Calculated properties

compound, case, functional, remark, "core-level Ga 2p3/2 binding energy (from the vacuum level of the adsorbate-free surface, calibrated to one measured line) [eV]"
clean (10-10) surface of GaN, "surface Ga atom (bonded to 3 N, and to N of the adsorbate; level with the adsorbate-free surface's top heavy atom; Ga-N 1.92 to 1.96 Å, Ga-adsorbate N 1.96 Å) beside intact adsorbed Ti(NMe2)4, surface coverage 1.01 nm⁻²", PBEsol ΔSCF on r²SCAN+rVV10 geometries, "its lab check passed, but had no case like this; partly dissociated, with a bond stretched by over 18%; its calibration, in a metal, may not carry over", 1121.83